With ωB97M-V/SMD//B3LYP-D4, we obtain for water-induced Si–H scission in the Si model cluster SiH(SiH₃)₂-H under aqueous conditions (1 further explicit water, in pure water, direct path with no adduct) (remark: this method missed its lab check) a Gibbs energy change ΔG for forming the prereaction complex from the separated reactants at 25 °C of 20.1 kJ/mol, a ΔG‡ vs. separated reactants (Si–O formation, Si–H cleavage, 2 H transfers, 25 °C) of 164.4 kJ/mol and a free energy of the product complex with respect to the isolated reactants at 25 °C of -23.3 kJ/mol.
With scalar-relativistic r2SCAN, we obtain for the F + Ge system (two neutral atoms in free space) (lowest electronic state identified) a HOMO level at 0.15 Å separation of -3.04 eV, a HOMO level at 0.2 Å separation of -2.24 eV, a HOMO level at 0.25 Å separation of -2.46 eV, a HOMO level at 0.3 Å separation of -2.05 eV, a HOMO level at 0.35 Å separation of -2.33 eV and a HOMO level at 0.4 Å separation of -2.85 eV.